DFT results

r2SCAN+U shifted to the HSE06 gap predicts that Li2FeWO6 (space group P1) has a calculated onset above band gap of 0.15 eV, an onset of direct absorption at 10 per μm of 1.84 eV, a direct absorption at 589 nm of 14 per μm and an efficiency of an ideal solar cell 0.5 μm thick by direct absorption of 27.8 %.

r2SCAN+rVV10 shifted to the HSE06 gap gives C14H8O2N2Br2 (space group P-1) a calculated onset above band gap of 0.79 eV, an onset of direct absorption at 10 per μm of 2.26 eV, a direct absorption at 589 nm of 0.00 per μm and an efficiency of an ideal solar cell 0.5 μm thick by direct absorption of 7.9 %.

r2SCAN+U+rVV10 shifted to the HSE06 gap gives Cs2WCl2F4 (space group C2/m) a calculated onset above band gap of 1.41 eV, an onset of direct absorption at 10 per μm of 5.97 eV, a direct absorption at 589 nm of 0.00 per μm and an efficiency of an ideal solar cell 0.5 μm thick by direct absorption of 0.9 %.

r2SCAN+U shifted to the HSE06 gap predicts that CeCoCr2O8 (space group Cm) has a calculated onset above band gap of 0.09 eV, an onset of direct absorption at 10 per μm of 2.02 eV, a direct absorption at 589 nm of 36 per μm and an efficiency of an ideal solar cell 0.5 μm thick by direct absorption of 17.7 %.

r2SCAN shifted to the HSE06 gap gives Cu2HgO (space group I41/amd) a calculated onset above band gap of 0.03 eV, an onset of direct absorption at 10 per μm of 2.32 eV, a direct absorption at 589 nm of 9.8 per μm and an efficiency of an ideal solar cell 0.5 μm thick by direct absorption of 28.8 %.

r2SCAN shifted to the HSE06 gap gives FeNiS₄ (space group P2₁/c) a calculated onset above band gap of 0.19 eV, an onset of direct absorption at 10 per μm of 2.57 eV, a direct absorption at 589 nm of 0.00 per μm and an efficiency of an ideal solar cell 0.5 μm thick by direct absorption of 16.5 %.

r2SCAN shifted to the HSE06 gap gives RhPuF6 (space group R-3) a calculated onset above band gap of 0.01 eV, an onset of direct absorption at 10 per μm of 2.60 eV, a direct absorption at 589 nm of 0.00 per μm and an efficiency of an ideal solar cell 0.5 μm thick by direct absorption of 11.6 %.

r2SCAN shifted to the HSE06 gap gives CuNa₄KO₂Te (space group P4/mmm) a calculated onset above band gap of 0.17 eV, an onset of direct absorption at 10 per μm of 3.86 eV, a direct absorption at 589 nm of 0.00 per μm and an efficiency of an ideal solar cell 0.5 μm thick by direct absorption of 8.9 %.

r2SCAN+rVV10 shifted to the HSE06 gap predicts that Pr2GeBrCl (space group P3m1) (remark: 4f levels left out) has a calculated onset above band gap of 0.32 eV, an onset of direct absorption at 10 per μm of 0.85 eV and an efficiency of an ideal solar cell 0.5 μm thick by direct absorption of 10.0 %.

r2SCAN shifted to the HSE06 gap predicts that V₃MnNa₃S₈ (space group R3̄m) has a calculated onset above band gap of 0.08 eV, an onset of direct absorption at 10 per μm of 1.12 eV, a direct absorption at 589 nm of 17 per μm and an efficiency of an ideal solar cell 0.5 μm thick by direct absorption of 25.8 %.

r2SCAN+U shifted to the HSE06 gap predicts that URb₄Br₇ (space group C2/m) has a calculated onset above band gap of 0.01 eV, an onset of direct absorption at 10 per μm of 5.74 eV, a direct absorption at 589 nm of 0.00 per μm and an efficiency of an ideal solar cell 0.5 μm thick by direct absorption of 8.6 %.

r2SCAN+rVV10 shifted to the HSE06 gap predicts that Tl3Ho2ScS6 (space group C2/m) (remark: 4f levels left out) has a calculated onset above band gap of 1.22 eV, an onset of direct absorption at 10 per μm of 3.36 eV, a direct absorption at 589 nm of 0.00 per μm and an efficiency of an ideal solar cell 0.5 μm thick by direct absorption of 3.8 %.

r2SCAN+rVV10 shifted to the HSE06 gap gives Sn₂InBiTe₅ (space group Cmc2₁) a calculated onset above band gap of 0.24 eV, an onset of direct absorption at 10 per μm of 1.71 eV, a direct absorption at 589 nm of 61 per μm and an efficiency of an ideal solar cell 0.5 μm thick by direct absorption of 25.8 %.

r2SCAN shifted to the HSE06 gap+SOC gives CdHgI₄ (space group P4̄m2) a calculated onset above band gap of 0.10 eV, an onset of direct absorption at 10 per μm of 3.12 eV, a direct absorption at 589 nm of 0.00 per μm and an efficiency of an ideal solar cell 0.5 μm thick by direct absorption of 16.2 %.

r2SCAN+rVV10 shifted to the HSE06 gap predicts that AuCa₈Sb₅ (space group I4̄) has a calculated onset above band gap of 0.27 eV, an onset of direct absorption at 10 per μm of 1.64 eV, a direct absorption at 589 nm of 32 per μm and an efficiency of an ideal solar cell 0.5 μm thick by direct absorption of 24.8 %.

r2SCAN shifted to the HSE06 gap gives Sr7GeN6 (space group Pbcn) a calculated onset above band gap of 0.25 eV, an onset of direct absorption at 10 per μm of 3.19 eV, a direct absorption at 589 nm of 0.00 per μm and an efficiency of an ideal solar cell 0.5 μm thick by direct absorption of 14.3 %.

r2SCAN+rVV10 shifted to the HSE06 gap gives PbSr₃H₂ (space group Cmcm) a calculated onset above band gap of 0.38 eV, an onset of direct absorption at 10 per μm of 1.34 eV, a direct absorption at 589 nm of 50 per μm and an efficiency of an ideal solar cell 0.5 μm thick by direct absorption of 11.0 %.

r2SCAN shifted to the HSE06 gap predicts that Cs2HgPb (space group Cmcm) has a calculated onset above band gap of 0.05 eV, an onset of direct absorption at 10 per μm of 1.36 eV, a direct absorption at 589 nm of 72 per μm and an efficiency of an ideal solar cell 0.5 μm thick by direct absorption of 22.3 %.

r2SCAN shifted to the HSE06 gap gives Sc₂CeLi₃Se₆ (space group C2/m) a calculated onset above band gap of 0.53 eV, an onset of direct absorption at 10 per μm of 4.84 eV, a direct absorption at 589 nm of 0.00 per μm and an efficiency of an ideal solar cell 0.5 μm thick by direct absorption of 4.8 %.

r2SCAN+rVV10 shifted to the HSE06 gap predicts that VCoS₃ (space group P2₁/m) has a calculated onset above band gap of 0.26 eV, an onset of direct absorption at 10 per μm of 1.55 eV, a direct absorption at 589 nm of 47 per μm and an efficiency of an ideal solar cell 0.5 μm thick by direct absorption of 25.1 %.

r2SCAN shifted to the HSE06 gap gives PdZnF₅ (space group C2/c) a calculated onset above band gap of 0.09 eV, an onset of direct absorption at 10 per μm of 3.01 eV, a direct absorption at 589 nm of 0.00 per μm and an efficiency of an ideal solar cell 0.5 μm thick by direct absorption of 4.3 %.

r2SCAN+rVV10 shifted to the HSE06 gap gives PuLi₃Cl₇ (space group Cm) a calculated onset above band gap of 0.11 eV, an onset of direct absorption at 10 per μm of 3.39 eV, a direct absorption at 589 nm of 0.00 per μm and an efficiency of an ideal solar cell 0.5 μm thick by direct absorption of 14.2 %.

r2SCAN shifted to the HSE06 gap predicts that CaLi₂GeSe₄ (space group I4̄2m) has a calculated onset above band gap of 1.12 eV, an onset of direct absorption at 10 per μm of 3.74 eV, a direct absorption at 589 nm of 0.00 per μm and an efficiency of an ideal solar cell 0.5 μm thick by direct absorption of 3.3 %.

r2SCAN+rVV10 shifted to the HSE06 gap predicts that BaTl₂S₂ (space group R3̄m) has a calculated onset above band gap of 0.38 eV, an onset of direct absorption at 10 per μm of 3.28 eV, a direct absorption at 589 nm of 0.00 per μm and an efficiency of an ideal solar cell 0.5 μm thick by direct absorption of 11.0 %.